{"compound": "NbTa3", "space_group": "Cmcm", "method": "PBEsol", "electron-phonon resistivity at 300 K [μΩ cm]": 18}
{"compound": "Y4CNO2", "space_group": "I4/mmm", "method": "PBEsol", "electron-phonon resistivity at 300 K [μΩ cm]": 21}
{"compound": "WZrN", "space_group": "Imma", "method": "r2SCAN", "electron-phonon resistivity at 300 K [μΩ cm]": 29}
{"compound": "LaCaS2", "space_group": "R-3m", "method": "PBEsol", "electron-phonon resistivity at 300 K [μΩ cm]": 28}
{"compound": "AgPd3", "space_group": "Pmm2", "method": "PBEsol", "electron-phonon resistivity at 300 K [μΩ cm]": 16}
{"compound": "PdAgCu", "space_group": "P3m1", "method": "PBEsol", "electron-phonon resistivity at 300 K [μΩ cm]": 3}
{"compound": "AlTi2C", "space_group": "R3m", "method": "r2SCAN", "electron-phonon resistivity at 300 K [μΩ cm]": 14, "expt.": "AlTi2C (P63/mmc): resistivity 39 μΩ cm (300 K)"}
{"compound": "TaHf3N4", "space_group": "P-6m2", "method": "PBEsol", "electron-phonon resistivity at 300 K [μΩ cm]": 25}
{"compound": "Pt", "space_group": "I4/mmm", "method": "r2SCAN", "electron-phonon resistivity at 300 K [μΩ cm]": 5, "expt.": "Pt (Fm-3m): resistivity 10 μΩ cm (293 K, wire)"}
{"compound": "Ni2Lu2GeSi", "space_group": "P-6m2", "system": "constrained to the La2Ni2GeSi lattice", "method": "PBEsol", "electron-phonon resistivity at 300 K [μΩ cm]": 47}
{"compound": "ZnMg6Si", "space_group": "Pm-3", "method": "PBEsol", "electron-phonon resistivity at 300 K [μΩ cm]": 20}
{"compound": "CoBe5", "space_group": "F-43m", "method": "PBEsol", "electron-phonon resistivity at 300 K [μΩ cm]": 16}
{"compound": "CuRu", "space_group": "P4/nmm", "method": "PBEsol", "electron-phonon resistivity at 300 K [μΩ cm]": 9}
{"compound": "TaTiN2", "space_group": "Pmmn", "system": "constrained to the TiMoN2 lattice", "method": "PBEsol", "electron-phonon resistivity at 300 K [μΩ cm]": 19}
{"compound": "PdRh2Nb", "space_group": "P4/mmm", "method": "PBEsol", "electron-phonon resistivity at 300 K [μΩ cm]": 17}
{"compound": "Ga2NP", "space_group": "P3m1", "system": "under biaxial strain of +1.2% in the (10-10) plane", "method": "PBEsol", "remark": "doubtful", "electron-phonon resistivity at 300 K [μΩ cm]": 42}
{"compound": "AlInZrHf", "space_group": "P4mm", "system": "constrained to the HfTiInAl lattice", "method": "r2SCAN", "electron-phonon resistivity at 300 K [μΩ cm]": 17}
{"compound": "Ti4Hf2CN5", "space_group": "P3m1", "method": "PBEsol", "electron-phonon resistivity at 300 K [μΩ cm]": 22}
{"compound": "W4VZr", "space_group": "F-43m", "system": "constrained to the ZrNbW4 lattice", "method": "PBEsol", "electron-phonon resistivity at 300 K [μΩ cm]": 23}
{"compound": "Zr2Hf2CN3", "space_group": "P-3m1", "method": "PBEsol", "electron-phonon resistivity at 300 K [μΩ cm]": 19}
{"compound": "In4Ag2Zr", "space_group": "P4/mmm", "method": "PBEsol", "electron-phonon resistivity at 300 K [μΩ cm]": 16}
{"compound": "AlInTiHf", "space_group": "P4mm", "method": "PBEsol", "electron-phonon resistivity at 300 K [μΩ cm]": 22}
{"compound": "AgCuSi", "space_group": "F-43m", "method": "PBEsol", "electron-phonon resistivity at 300 K [μΩ cm]": 7}
{"compound": "InAu6Mg", "space_group": "P-6m2", "method": "PBEsol", "electron-phonon resistivity at 300 K [μΩ cm]": 9}
{"compound": "AuSr2", "space_group": "I4/mmm", "method": "PBEsol", "electron-phonon resistivity at 300 K [μΩ cm]": 18}
{"compound": "Pd6GeSi2", "space_group": "P-62m", "method": "PBEsol", "electron-phonon resistivity at 300 K [μΩ cm]": 23}
{"compound": "SnGaBa2", "space_group": "Amm2", "method": "PBEsol", "remark": "doubtful", "electron-phonon resistivity at 300 K [μΩ cm]": 278}
{"compound": "Au2RuZr", "space_group": "P4/mmm", "method": "r2SCAN", "electron-phonon resistivity at 300 K [μΩ cm]": 18}
{"compound": "InIrNb", "space_group": "P-62m", "method": "r2SCAN", "electron-phonon resistivity at 300 K [μΩ cm]": 66}
{"compound": "GaZn2Sc3", "space_group": "P-3m1", "method": "r2SCAN", "electron-phonon resistivity at 300 K [μΩ cm]": 27}
{"compound": "ZnNbTiHf", "space_group": "P4mm", "method": "PBEsol", "electron-phonon resistivity at 300 K [μΩ cm]": 40}
{"compound": "AlRuZr", "space_group": "Cmcm", "method": "PBEsol", "electron-phonon resistivity at 300 K [μΩ cm]": 27}